First-principles data

When a surface N atom (bonded to 2 Si, and to Zr of the adsorbate; 1.4 Å below the adsorbate-free surface's top heavy atom) beside the adsorbed product of the step N-ZrCl3* + NH3 → N-ZrCl2(NH2)* + HCl (earlier: ZrCl4 binds at N-H and loses Cl as HCl) on β-Si3N4(0001) with 6.0 NH2 and 6.0 NH per nm² (coverage 0.67 per nm²) is calculated with r2SCAN+rVV10 (remark: the product may have lower forms), the minimum N–Si bond length is 1.69 Å, the largest bond length d(N–Si) is 1.70 Å and the N(surface)-Zr(adsorbate) bond distance is 2.16 Å.